Calculated properties

Within r2SCAN+rVV10, P6/mmm FeSn(0001) on Pmc21 AlGaN2(010) [wurtzite (10-10)] is found to have a shortest interatomic distance across the interface of 2.16 Å and an interfacial dipole of 0.146 eV.
cubic KMgF$_{3}$(100) covered by fcc Cu(100) was studied in r2SCAN+rVV10, where its shortest interatomic distance across the interface equals 2.60 Å and its interfacial dipole equals 0.832 eV.
cubic ZnGa$_{2}$O$_{4}$(100) covered by tetragonal FePt(001) was studied in r2SCAN+rVV10, where its shortest interatomic distance across the interface equals 1.94 Å and its interfacial dipole equals -0.914 eV.
Within r2SCAN+rVV10, trigonal SiO$_{2}$(01$\bar{1}$1) covered by hexagonal Ru(0001), fit 3 is found to have a shortest interatomic distance across the interface of 2.12 Å and an interfacial dipole of 0.206 eV.
Within r2SCAN+rVV10, Fm-3m Al(111) on F-43m ZnS(111)B, fit 3 is found to have a shortest interatomic distance across the interface of 2.45 Å and an interfacial dipole of 0.0555 eV.
cubic Si(111) covered by rhombohedral InF$_{3}$(0001) was studied in r2SCAN+rVV10, where its shortest interatomic distance across the interface equals 1.61 Å.
Within r2SCAN+rVV10, spinel ZnAl$_{2}$S$_{4}$(100) covered by cubic Nb$_{3}$Pt(100) is found to have a shortest interatomic distance across the interface of 2.48 Å and an interfacial dipole of -0.629 eV.
Within r2SCAN+rVV10, trigonal SiO$_{2}$(10$\bar{1}$0) covered by cubic CdF$_{2}$(110) is found to have a shortest interatomic distance across the interface of 1.60 Å.